DFT results

CoPt2NiGe4 in Pm, -0.8% uniaxial strain along [100] by PET-OMat-S (machine-learned potential) => energy relative to the unstrained cell 0.361 meV/atom, uniaxial stress, positive in tension -0.976 GPa
orthorhombic tridymite (silicon dioxide) in #20, biaxially strained by +1% in the (100) plane by non-SCC DFTB (tight binding) => energy relative to the unstrained cell 0.855 meV/atom, mean in-plane stress, positive in tension 0.979 GPa